Simulation summary

formula & symmetry & functional & formation energy per atom [eV per atom] \\
\hline
calcium ferrate(IV) (CaFeO$_{3}$) & #74 & r²SCAN+U & -2.22 \\